Calculated properties

Rh2SnS3 [P-3m1] by r2SCAN → volume-normalized absorption cross section of a small nanosphere in water (400–700 nm) 13 μm²/μm³, volume-normalized absorption cross section of a small nanosphere in water (700–1350 nm) 5.5 μm²/μm³
Ba2AuZn5 [Cmcm] by r2SCAN → volume-normalized absorption cross section of a small nanosphere in water (400–700 nm) 24 μm²/μm³, volume-normalized absorption cross section of a small nanosphere in water (700–1350 nm) 3.9 μm²/μm³
ScRuZn4 [F-43m] by r2SCAN → volume-normalized absorption cross section of a small nanosphere in water (400–700 nm) 6.8 μm²/μm³, volume-normalized absorption cross section of a small nanosphere in water (700–1350 nm) 2.6 μm²/μm³
MgZr5Sb3 [P63/mcm] by r2SCAN → volume-normalized absorption cross section of a small nanosphere in water (400–700 nm) 16 μm²/μm³, volume-normalized absorption cross section of a small nanosphere in water (700–1350 nm) 4.9 μm²/μm³
CaAu [Cmcm] by r2SCAN → volume-normalized absorption cross section of a small nanosphere in water (400–700 nm) 33 μm²/μm³, volume-normalized absorption cross section of a small nanosphere in water (700–1350 nm) 7.3 μm²/μm³
LaMg2Ga6 [P6/mmm] by r2SCAN → volume-normalized absorption cross section of a small nanosphere in water (400–700 nm) 11 μm²/μm³, volume-normalized absorption cross section of a small nanosphere in water (700–1350 nm) 5.0 μm²/μm³
PdPtSe2 [P-4m2] by r2SCAN → volume-normalized absorption cross section of a small nanosphere in water (400–700 nm) 11 μm²/μm³, volume-normalized absorption cross section of a small nanosphere in water (700–1350 nm) 1.7 μm²/μm³
Ba3IrZn [P21/m] by r2SCAN+rVV10 → volume-normalized absorption cross section of a small nanosphere in water (400–700 nm) 22 μm²/μm³, volume-normalized absorption cross section of a small nanosphere in water (700–1350 nm) 9.0 μm²/μm³
BaRhAs2 [Cmcm] by r2SCAN → volume-normalized absorption cross section of a small nanosphere in water (400–700 nm) 21 μm²/μm³, volume-normalized absorption cross section of a small nanosphere in water (700–1350 nm) 9.3 μm²/μm³
Y4Ni3Ge [Pmm2] by r2SCAN → volume-normalized absorption cross section of a small nanosphere in water (400–700 nm) 20 μm²/μm³, volume-normalized absorption cross section of a small nanosphere in water (700–1350 nm) 5.1 μm²/μm³
Pd6Pt5Cu [Cmmm] by r2SCAN → volume-normalized absorption cross section of a small nanosphere in water (400–700 nm) 13 μm²/μm³, volume-normalized absorption cross section of a small nanosphere in water (700–1350 nm) 2.3 μm²/μm³
Pd3CuAu [C2/c] by r2SCAN → volume-normalized absorption cross section of a small nanosphere in water (400–700 nm) 19 μm²/μm³, volume-normalized absorption cross section of a small nanosphere in water (700–1350 nm) 3.8 μm²/μm³
Y2GeSe [I41/amd] by r2SCAN+rVV10 → volume-normalized absorption cross section of a small nanosphere in water (400–700 nm) 15 μm²/μm³, volume-normalized absorption cross section of a small nanosphere in water (700–1350 nm) 6.5 μm²/μm³
YMgPt2 [P4/mmm] by r2SCAN → volume-normalized absorption cross section of a small nanosphere in water (400–700 nm) 32 μm²/μm³, volume-normalized absorption cross section of a small nanosphere in water (700–1350 nm) 3.2 μm²/μm³
AgTaS2 [P63/mmc] by r2SCAN → volume-normalized absorption cross section of a small nanosphere in water (400–700 nm) 12 μm²/μm³, volume-normalized absorption cross section of a small nanosphere in water (700–1350 nm) 4.6 μm²/μm³
Sr2IrP [P21/m] by r2SCAN+rVV10 → volume-normalized absorption cross section of a small nanosphere in water (400–700 nm) 15 μm²/μm³, volume-normalized absorption cross section of a small nanosphere in water (700–1350 nm) 5.6 μm²/μm³
SrNi2SnSb [P4/nmm] by r2SCAN → volume-normalized absorption cross section of a small nanosphere in water (400–700 nm) 26 μm²/μm³, volume-normalized absorption cross section of a small nanosphere in water (700–1350 nm) 7.8 μm²/μm³
LaYPdCu [F-43m] by r2SCAN → volume-normalized absorption cross section of a small nanosphere in water (400–700 nm) 21 μm²/μm³, volume-normalized absorption cross section of a small nanosphere in water (700–1350 nm) 11 μm²/μm³
Au6Zn8Ge [R-3] by r2SCAN → volume-normalized absorption cross section of a small nanosphere in water (400–700 nm) 13 μm²/μm³, volume-normalized absorption cross section of a small nanosphere in water (700–1350 nm) 3.3 μm²/μm³
Y5Sn13 [Immm] by r2SCAN → volume-normalized absorption cross section of a small nanosphere in water (400–700 nm) 13 μm²/μm³, volume-normalized absorption cross section of a small nanosphere in water (700–1350 nm) 3.4 μm²/μm³
La2Pt4Al3Sn [P-4m2] by r2SCAN → volume-normalized absorption cross section of a small nanosphere in water (400–700 nm) 25 μm²/μm³, volume-normalized absorption cross section of a small nanosphere in water (700–1350 nm) 5.7 μm²/μm³
Hf2CuGe [P21/m] by r2SCAN → volume-normalized absorption cross section of a small nanosphere in water (400–700 nm) 19 μm²/μm³, volume-normalized absorption cross section of a small nanosphere in water (700–1350 nm) 7.6 μm²/μm³
Y2AgGa2 [P4/mbm] by r2SCAN → volume-normalized absorption cross section of a small nanosphere in water (400–700 nm) 21 μm²/μm³, volume-normalized absorption cross section of a small nanosphere in water (700–1350 nm) 6.2 μm²/μm³
Ba2RhPtSn4 [Amm2] by r2SCAN → volume-normalized absorption cross section of a small nanosphere in water (400–700 nm) 17 μm²/μm³, volume-normalized absorption cross section of a small nanosphere in water (700–1350 nm) 9.7 μm²/μm³
Fe2Rh3 [I4/mmm] by r2SCAN → volume-normalized absorption cross section of a small nanosphere in water (400–700 nm) 11 μm²/μm³, volume-normalized absorption cross section of a small nanosphere in water (700–1350 nm) 3.3 μm²/μm³
Au3Zn2Ga2 [C2/m] by r2SCAN → volume-normalized absorption cross section of a small nanosphere in water (400–700 nm) 13 μm²/μm³, volume-normalized absorption cross section of a small nanosphere in water (700–1350 nm) 2.8 μm²/μm³
MgPdAu [Cm] by r2SCAN → volume-normalized absorption cross section of a small nanosphere in water (400–700 nm) 23 μm²/μm³, volume-normalized absorption cross section of a small nanosphere in water (700–1350 nm) 4.6 μm²/μm³
ordered Mg0.5Zn0.5Au7 [P4/mmm] by r2SCAN → volume-normalized absorption cross section of a small nanosphere in water (400–700 nm) 30 μm²/μm³, volume-normalized absorption cross section of a small nanosphere in water (700–1350 nm) 1.3 μm²/μm³
Zn3InSb3 [R-3] by r2SCAN+rVV10 → volume-normalized absorption cross section of a small nanosphere in water (400–700 nm) 11 μm²/μm³, volume-normalized absorption cross section of a small nanosphere in water (700–1350 nm) 6.9 μm²/μm³
Zr5TaRu4 [P4/mmm] by r2SCAN → volume-normalized absorption cross section of a small nanosphere in water (400–700 nm) 12 μm²/μm³, volume-normalized absorption cross section of a small nanosphere in water (700–1350 nm) 4.6 μm²/μm³
Sr2Mg2Zn3 [C2/m] by r2SCAN → volume-normalized absorption cross section of a small nanosphere in water (400–700 nm) 21 μm²/μm³, volume-normalized absorption cross section of a small nanosphere in water (700–1350 nm) 3.8 μm²/μm³
Rh4Cu2B3 [Amm2] by r2SCAN → volume-normalized absorption cross section of a small nanosphere in water (400–700 nm) 16 μm²/μm³, volume-normalized absorption cross section of a small nanosphere in water (700–1350 nm) 5.9 μm²/μm³